First-principles data

ωB97M-V/SMD//B3LYP-D4 with no outer waters run on [NbO(C6H4O2)(OH)2(H2O)]- (solvent: water), distorted octahedral, singlet, ligand bound by 2 phenolic O; ligand, in any protonation state: catecholate finished: intrinsic atomic orbital partial charge on niobium = 1.78 e, intrinsic atomic orbital charge on the catecholate ligand = -1.20 e, mean IAO partial charge on the OH ligands = -0.46 e, intrinsic atomic orbital (IAO) partial charge of the oxo ligand = -0.76 e, q_IAO(H2O ligand) = 0.10 e, highest IAO charge on any H atom = 0.424 e